Simulation summary

Crystal  Symmetry  Case  Functional  Remark  Result
ordered Hf0.5Zr0.5O2  Pc  platinum on the hafnium site, polar orthorhombic phase, Hf and Zr in alternate (001) planes, charge -3, spin 1/2, about C1 symmetry, nucleus: Zr with 7 O at 2.07 to 2.32 Å, 3.9 Å from the atom with the most spin  hybrid DFT (HSE06)  this charge is never the stable one  local spin population from Voronoi analysis 0.009 electrons; s-orbital spin population in the atom's PAW sphere 0.002 electrons; net p-electron spin within the atom's projector augmented-wave sphere 0.001 electrons; integrated d spin density inside the atomic PAW sphere 0.006 electrons
hexagonal La2O3  -  fluorine–zirconium complex (F_O–Zr_La), charge -1, spin 1/2, on the O site with 6 La at a mean 2.73 Å, about C1 symmetry, nucleus: La with 7 O at 2.31 to 2.74 Å, 3.85 Å from the atom with the most spin  PBEsol on HSE06 geometries  the cell is far too small for this state  local spin population from Voronoi analysis 0.006 electrons
diamond cubic Si  Fd-3m  Se on Si's site next to Se on Si's site, charge +1, spin 1/2, about D3d symmetry, nucleus: Si with 4 Si at 2.35 to 2.36 Å, 5.86 Å from the atom with the most spin, mean of 12 alike  DD-PBE0 on HSE06 geometries  probably depends on the cell's size; sensitive to the k-mesh  local spin population from Voronoi analysis 0.006 electrons
α-Al2O3  R-3c  C on O's site next to interstitial Cu, charge +1, spin 1, about C1 symmetry, nucleus: Cu with 1 C at 1.89 Å, 5 O at 1.98 to 2.11 Å and 2 Al at 2.21 to 2.27 Å, part of the defect, 1.89 Å from the atom with the most spin  DD-PBE0 on HSE06 geometries  -  local spin population from Voronoi analysis 0.568 electrons
monoclinic ZrO2  P2_1/c  gallium–germanium complex (Ga_Zr–Ge_Zr), charge 0, spin 1/2, about C1 symmetry, nucleus: Zr with 7 O at 2.02 to 2.37 Å, 2.37 Å from the atom with the most spin  r2SCAN on HSE06 geometries  a lower, rearranged state exists  local spin population from Voronoi analysis 0.001 electrons
Ge  -  titanium at an interstitial site, at the measured lattice, charge +1, spin 3/2, about Td symmetry, nucleus: Ge with 4 Ge at 2.44 to 2.52 Å and 1 Ti at 2.88 Å, 2.88 Å from the atom with the most spin, mean of 6 alike  PBEsol on HSE06 geometries  -  local spin population from Voronoi analysis 0.100 electrons
GaAs  -  beryllium–vacancy complex (Be_Ga–V_As), charge -1, spin 1/2, about Cs symmetry, nucleus: Ga with 3 As at 2.51 to 2.64 Å and 1 Ga at 2.85 Å, 3.55 Å from the atom with the most spin, mean of 2 alike  r2SCAN on HSE06 geometries  this charge is never the stable one  local spin population from Voronoi analysis 0.040 electrons
monoclinic HfO2  P21/c  Tc on Hf's site, charge 0, spin 3/2, about C1 symmetry, nucleus: Hf with 7 O at 2.04 to 2.22 Å, 3.17 Å from the atom with the most spin  PBEsol on HSE06 geometries  -  local spin population from Voronoi analysis 0.005 electrons
beta-Si3N4  P63/m  B on Si's site next to Mg on Si's site, charge -2, spin 1/2, about Cs symmetry, nucleus: Si with 4 N at 1.73 to 1.77 Å, 3.19 Å from the atom with the most spin, mean of 2 alike  hybrid DFT (HSE06)  -  local spin population from Voronoi analysis 0.000 electrons; integrated d spin density inside the atomic PAW sphere 0.001 electrons
GaN  -  fluorine–phosphorus complex (F_N–P_N), charge +1, spin 1/2, about C1 symmetry, nucleus: F with 3 Ga at 1.99 to 2.29 Å, part of the defect, 2.53 Å from the atom with the most spin  hybrid DFT (HSE06)  this charge is never the stable one  local spin population from Voronoi analysis 0.107 electrons; s-orbital spin population in the atom's PAW sphere 0.011 electrons; net p-electron spin within the atom's projector augmented-wave sphere 0.041 electrons
4H-SiC  -  magnesium–scandium complex (Mg_Si–Sc_Si), 4H polytype, charge 0, spin 3/2, on the hexagonal site of Si and the quasi-cubic site of Si, about Cs symmetry, nucleus: C with 2 Si at 1.82 Å, 1 Mg at 2.08 Å and 1 Sc at 2.10 Å, with the most spin  r2SCAN on HSE06 geometries  the ground state is unsure  local spin population from Voronoi analysis 0.604 electrons
antiferrodistortive SrTiO3  -  palladium on the titanium site, charge -1, spin 1/2, about C1 symmetry, nucleus: Pd with 6 O at 1.99 to 2.13 Å, part of the defect and with the most spin  r2SCAN on HSE06 geometries  some of the distortion may be the host's own  local spin population from Voronoi analysis 0.610 electrons
cubic Y2O3  Ia-3  silicon–vacancy complex (Si_Y–V_O), charge 0, spin 1/2, on the Y site with 6 O at a mean 2.28 Å, about C1 symmetry, nucleus: Y with 5 O at 2.14 to 2.36 Å, 3.83 Å from the atom with the most spin  PBEsol on HSE06 geometries  this charge is never the stable one  local spin population from Voronoi analysis 0.048 electrons
bixbyite In2O3  Ia-3  Mg on In's site next to Mo on In's site, charge +1, spin 1/2, on the In site with 6 O at a mean 2.18 Å and the In site with 6 O at a mean 2.19 Å, about C1 symmetry, nucleus: Mo with 6 O at 1.81 to 2.20 Å, part of the defect and with the most spin  PBEsol on HSE06 geometries  -  local spin population from Voronoi analysis 0.652 electrons
C  Fd-3m  Be on C's site, charge +1, spin 3/2, about Td symmetry, nucleus: C with 4 C at 1.53 to 1.55 Å, 3.9 Å from the atom with the most spin, mean of 12 alike  r2SCAN on HSE06 geometries  -  local spin population from Voronoi analysis 0.037 electrons
wurtzite AlN  P63mc  Hf on Al's site next to Y on Al's site, charge -1, spin 1, about Cs symmetry, nucleus: Y with 5 N at 2.18 to 2.97 Å, part of the defect, 2.92 Å from the atom with the most spin  PBEsol on HSE06 geometries  -  local spin population from Voronoi analysis 0.353 electrons
quartz-type GeO2  -  fluorine–hafnium complex (F_O–Hf_Ge), charge 0, spin 1/2, about C1 symmetry, nucleus: Hf with 3 O at 1.90 to 1.93 Å and 1 F at 1.97 Å, part of the defect, 3.17 Å from the atom with the most spin  r2SCAN on HSE06 geometries  this charge is never the stable one  local spin population from Voronoi analysis 0.045 electrons
zircon-type HfSiO4  -  cobalt on the hafnium site, charge -2, spin 3/2, about Cs symmetry, nucleus: Co with 6 O at 2.05 to 2.33 Å, part of the defect and with the most spin  DD-PBE0 on HSE06 geometries  -  local spin population from Voronoi analysis 2.815 electrons
ZnO  -  copper–magnesium complex (Cu_Zn–Mg_Zn), charge +1, spin 1, about C1 symmetry, nucleus: Cu with 4 O at 1.89 to 1.90 Å, part of the defect and with the most spin  hybrid DFT (HSE06)  -  local spin population from Voronoi analysis 1.008 electrons; s-orbital spin population in the atom's PAW sphere -0.009 electrons; net p-electron spin within the atom's projector augmented-wave sphere 0.017 electrons; integrated d spin density inside the atomic PAW sphere 0.981 electrons
monoclinic InGaZnO4  P2/m  aluminum–lithium complex (Al_Zn–Li_Zn), Ga and Zn ordered in rows, charge +1, spin 1/2, about C1 symmetry, nucleus: Ga with 5 O at 1.87 to 2.12 Å, 1.92 Å from the atom with the most spin  DD-PBE0 on HSE06 geometries  -  local spin population from Voronoi analysis -0.011 electrons
InP  -  manganese on the indium site, charge -1, spin 5/2, about Td symmetry, nucleus: In with 4 P at 2.54 to 2.57 Å, 4.14 Å from the atom with the most spin, mean of 12 alike  DD-PBE0 on HSE06 geometries  -  local spin population from Voronoi analysis 0.013 electrons
GaP  -  tellurium–hydrogen complex (Te_P–H_i), charge +1, spin 1/2, about Cs symmetry, nucleus: Ga with 3 P at 2.32 to 2.36 Å, 1 H at 2.61 Å and 1 Te at 2.66 Å, 3.69 Å from the atom with the most spin  DD-PBE0 on HSE06 geometries  this charge is never the stable one  local spin population from Voronoi analysis 0.041 electrons
rutile SnO2  P42/mnm  Zn on Sn's site, charge +1, spin 3/2, about Cs symmetry, nucleus: Sn with 6 O at 2.06 to 2.09 Å, 4.24 Å from the atom with the most spin, mean of 2 alike  DD-PBE0 on HSE06 geometries  a lower, rearranged state exists  local spin population from Voronoi analysis 0.000 electrons